Simulation summary

Cl atom transfer from adsorbed SiH₂Cl₂ to the Si-terminated Mo₃Si(110) surface, leaving SiH₂Cl* was studied in r²SCAN+rVV10//rev-vdW-DF2 (remark: the same calculation in rev-vdW-DF2 missed its lab check), where its barrier height from the adsorbed reactant to the transition state equals 0.32 eV and its E_a,app (from the gas-phase reactant) equals -1.35 eV.